DFT results

Compound & Symmetry & Case & Theory & Remark & Result \\
\hline
Ga2B4N5As & P3m1 & - & r2SCAN+rVV10 & - & volume per atom 10.5 Å3/atom \\
barium cuprate (BaCuO$_{2}$) & Cmmm & - & HSE & - & lowest ω$_{opt}$(Γ) (< 0 if imaginary) -199.9 1/cm \\
Mn-Co-Ni compound MnCoNi$_{14}$ & Amm2 & - & GGA-PBEsol & - & net magnetization 0.82 μB/atom \\
gallium aluminum phosphide GaAlP$_{2}$ & C2/m & - & PBEsol+D3(BJ) & - & volume per atom 20.3 Å3/atom \\
Mn-Co compound MnCo$_{7}$ & Fm$\bar{3}$m & P = 3 GPa & GGA-PBEsol & - & net magnetization 1.42 μB/atom \\
manganese germanide Mn$_{3}$Ge & Pm$\bar{3}$n & - & HSE & doubtful & volume per atom 16.4 Å3/atom \\
barium lutetium tungsten oxide Ba$_{2}$LuWO$_{6}$ & I4/mmm & - & GGA-PBEsol & - & mean density of states in a window of roughly ±0.4 eV centred on E$_{F}$ 0.293 states/eV per atom \\
Hf-Zn-Al compound Hf$_{2}$ZnAl & Pmmm & - & MACE-MPA-0 (machine-learned potential) & - & VRH shear modulus G 56.43 GPa; Young's modulus (Voigt–Reuss–Hill average) 143.8 GPa; Poisson's ratio (Hill) 0.275; aggregate compressional wave velocity V$_{P}$ 4.226 km/s; polycrystalline transverse sound velocity 2.355 km/s; θ$_{D}$ from the mean sound velocity 296.1 K \\